crystal; symmetry; functional; remark; bulk over shear modulus; longitudinal sound speed [km/s]; transverse sound speed [km/s]; mean sound speed [km/s]; Debye temperature [K]; minimum lattice thermal conductivity [W/(m K)]
tetragonal Ca₂Cu₃AgGe₄ (calcium copper silver germanide); P-4m2; DFT (r2SCAN); metallic, and in good metals electrons carry most of the heat; 2.87; 4.45; 2.17; 2.44; 277; 0.71
Y4SbTe2Se; P2/m; r2SCAN+rVV10; metallic, and in good metals electrons carry most of the heat; 1.87; 4.45; 2.49; 2.77; 272; 0.57
orthorhombic Ti-Sn-Bi compound TiSnBi; Fddd; DFT (r2SCAN); metallic, and in good metals electrons carry most of the heat; 1.86; 3.97; 2.22; 2.47; 258; 0.58
tetragonal Hf-Pt-In compound HfPt₉In₂; P4/mmm; DFT (r2SCAN); metallic, and in good metals electrons carry most of the heat; 2.79; 4.25; 2.09; 2.35; 277; 0.73